PBEsol+DMFT run on hexagonal ordered W0.75Mo0.25C [P-6m2] finished: max. long-lived d moment (PM state) = 0.000 μ_B, largest instantaneous d-electron local moment = 1.702 μ_B, effective mass enhancement = 1.017
PBEsol+DMFT run on orthorhombic Ir2RhAl3 [Cmmm], biaxially strained by +2% in the (001) plane finished: max. long-lived d moment (PM state) = 0.093 μ_B, largest instantaneous d-electron local moment = 1.122 μ_B, effective mass enhancement = 1.066
PBEsol+DMFT run on tetragonal MnFeZnAl3 [I4/mmm], in the unit cell of MnFeAgAl3 finished: max. long-lived d moment (PM state) = 1.932 μ_B, largest instantaneous d-electron local moment = 2.499 μ_B
PBEsol+DMFT run on tetragonal Pd2PtAg [P4/mmm] finished: max. long-lived d moment (PM state) = 0.081 μ_B, largest instantaneous d-electron local moment = 0.697 μ_B, effective mass enhancement = 1.081
PBEsol+DMFT run on Cs2SrMnI5Br [I4mm] finished: max. long-lived d moment (PM state) = 4.873 μ_B, largest instantaneous d-electron local moment = 4.886 μ_B
PBEsol+DMFT run on hexagonal molybdenum trisulfide [P6_3] finished: max. long-lived d moment (PM state) = 0.058 μ_B, largest instantaneous d-electron local moment = 1.748 μ_B
PBEsol+DMFT run on tetragonal Ag3NiAl4 [P4/mmm] finished: max. long-lived d moment (PM state) = 0.000 μ_B, largest instantaneous d-electron local moment = 0.907 μ_B, effective mass enhancement = 1.024
PBEsol+DMFT run on cubic Hf3MoN [Pm-3m] finished: max. long-lived d moment (PM state) = 0.138 μ_B, largest instantaneous d-electron local moment = 1.809 μ_B, effective mass enhancement = 1.063
PBEsol+DMFT run on FeB-type titanium monosilicide finished: max. long-lived d moment (PM state) = 0.019 μ_B, largest instantaneous d-electron local moment = 1.638 μ_B, effective mass enhancement = 1.135
PBEsol+DMFT run on orthorhombic titanium monoboride [Pnma] finished: max. long-lived d moment (PM state) = 0.098 μ_B, largest instantaneous d-electron local moment = 1.576 μ_B, effective mass enhancement = 1.149
PBEsol+DMFT run on Ta2CrRu [P4/mmm] finished: max. long-lived d moment (PM state) = 0.092 μ_B, largest instantaneous d-electron local moment = 1.777 μ_B, effective mass enhancement = 1.113
PBEsol+DMFT run on cubic titanium phosphide [Fm-3m], in the unit cell of AlP finished: max. long-lived d moment (PM state) = 0.140 μ_B, largest instantaneous d-electron local moment = 1.606 μ_B, effective mass enhancement = 1.197